Simulation summary

Task: estimate the r2SCAN result for triclinic Ba2Cu3MgF14 (barium copper magnesium fluoride) in P-1.
Answer: Cu–F nearest-neighbor distance 1.86 Å, Mg–F nearest-neighbor distance 2.05 Å and Ba–F nearest-neighbor distance 2.61 Å

Task: estimate the r2SCAN result for tetragonal HfNi5P (hafnium nickel phosphide) in P4/mmm.
Answer: main component V_zz of the EFG tensor at Hf 1.83 ×10²¹ V/m², η_Q(Hf) 0.00, abs(C_Q) for Hf 149 MHz, highest pure quadrupole resonance frequency of hafnium 32.0 MHz, main component V_zz of the EFG tensor at P 3.51 ×10²¹ V/m² and η_Q(P) 0.00

Task: estimate the r2SCAN+rVV10 result for orthorhombic La3SnSb (lanthanum tin antimonide) in Cmmm.
Answer: calculated band gap with SOC 0.00 eV

Q: What does r2SCAN give for trigonal intermetallic LaAg8Sn3 in P3m1?
A: The DOS at the Fermi level (SOC included) is 0.35 per eV per atom.

Q: What does r2SCAN+rVV10 give for triclinic VS2Br2 in P-1?
A: The CBM effective mass is 8.20 m_e.

Task: estimate the r2SCAN+rVV10 result for trigonal intermetallic BaGaBi in P3m1.
Answer: heat of formation -0.74 eV atom⁻¹

Q: What does HSE06 give for orthorhombic CsGaCl4 (cesium gallium chloride) in Pnma?
A: The calculated E_gap is 6.15 eV.

Q: What does HSE06 give for monoclinic BaGaSb3 (barium gallium antimonide) in Cc?
A: The calculated E_gap is 1.15 eV.

Task: estimate the r2SCAN+rVV10 result for Y6Ge2As3Te in C2/m.
Answer: calculated E_gap 0.00 eV

Task: estimate the r2SCAN+rVV10 shifted to the HSE06 gap result for triclinic Na2SO4·8H2O in P-1.
Answer: refractive index in the long-wavelength limit 1.47, electronic contribution to the dielectric constant 2.17, index of refraction n for 589 nm light 1.48, birefringence Δn at long wavelengths 0.010, birefringence value (Δn) at λ = 589 nm 0.010 and constringence 87

Task: estimate the r2SCAN+U result for monoclinic RbK2NpBr6 (rubidium potassium neptunium bromide) in P2_1/c.
Answer: Np-projected spin moment magnitude from a calculation with spin-orbit coupling 3.65 μB and net spin moment μ_S from a spin-orbit calculation 3.88 μB per formula unit

Q: What does r2SCAN give for tetragonal intermetallic ScTi2In4 in I4/mmm?
A: The average QTAIM charge of Sc is 1.45 e, the average QTAIM charge of Ti is 0.98 e and the average QTAIM charge of In is -0.85 e.

Q: What does r2SCAN+U give for monoclinic NiVO4 (nickel vanadium oxide) in C2/m?
A: The elastic tensor component C11 is 249 GPa, the elastic tensor component C12 is 109 GPa, the elastic tensor component C13 is 97.5 GPa, the elastic tensor component C22 is 316 GPa, the elastic tensor component C23 is 92.1 GPa and the elastic tensor component C33 is 125 GPa.

Task: estimate the r2SCAN result for hexagonal intermetallic Pt2HfAl in P6_3/mmc.
Answer: calculated E_gap 0.00 eV

Task: estimate the r2SCAN result for hexagonal Ag3Ca3Sb2As in P-62m (remark: metallic, and in good metals electrons carry most of the heat).
Answer: B/G 1.67, longitudinal sound velocity v_L 4.19 km/s, transverse wave speed c_T 2.42 km/s, Debye-averaged speed of sound 2.68 km/s, Debye temperature 278 K and amorphous limit of the lattice thermal conductivity 0.61 W/m·K

Task: estimate the r2SCAN result for tetragonal intermetallic Mg2Au6Zn in P4_2/mnm.
Answer: Au–Zn nearest-neighbor distance 2.66 Å and Mg–Au nearest-neighbor distance 2.77 Å

Task: estimate the r2SCAN result for V5Rh6Ga in Immm.
Answer: worst-axis resistivity scaling figure of merit ρ_0 × λ 72.1 ×10⁻¹⁶ Ω m²

Q: What does HSE06 give for TlCd2NpO6 in R3?
A: The calculated smallest direct band-gap energy E_g,dir is 2.00 eV, the calculated band gap with SOC is 1.73 eV and the calculated lowest direct energy gap with spin–orbit effects is 1.77 eV.

Q: What does r2SCAN give for rhombohedral Ba3MgRhO6 (barium magnesium rhodium oxide) in R-3c?
A: The shear modulus of elasticity is 49.5 GPa, the modulus of elasticity is 129 GPa, the Poisson ratio is 0.30, the ρ is 6.28 g cm⁻³, the hydrostatic bulk modulus is 108 GPa and the universal anisotropy index (5G_V/G_R + K_V/K_R − 6) is 0.41.

Task: estimate the r2SCAN result for orthorhombic CuLa3O2S3 in Pnma.
Answer: electron DOS mass m_de 1.8 m_e, effective density of states in the conduction band at 300 K 6.2e+19 cm⁻³, CB1–CB2 separation 0.00 eV, m_h 0.80 m_e, hole DOS mass m_dh 1.2 m_e and N_V (300 K) 3.5e+19 cm⁻³

Task: estimate the r2SCAN result for orthorhombic intermetallic Zr3RuCu in Cmcm.
Answer: width of the energy range where the principal components of Re ε differ in sign 0.00 eV and average interband ε₂ between 800 and 2500 nm 52

Task: estimate the r2SCAN result for orthorhombic LaNi2Si (lanthanum nickel silicide) in Cmcm.
Answer: real part of the dielectric function at 633 nm -1.1 and imaginary part of the dielectric constant at a wavelength of 633 nm 18

Q: What does r2SCAN+U give for monoclinic AgCuFeF6 (silver copper iron fluoride) in C2/c?
A: The shear modulus of elasticity is 15.6 GPa, the modulus of elasticity is 42.2 GPa, the Poisson ratio is 0.35, the ρ is 4.57 g cm⁻³, the hydrostatic bulk modulus is 41.8 GPa and the universal anisotropy index (5G_V/G_R + K_V/K_R − 6) is 1.2.

Task: estimate the r2SCAN result for orthorhombic La2Ir5Si4 (lanthanum iridium silicide) in Fmmm.
Answer: average Bader volume per La atom 20.4 Å^3, average Bader volume per Ir atom 22.0 Å^3 and average Bader volume per Si atom 11.4 Å^3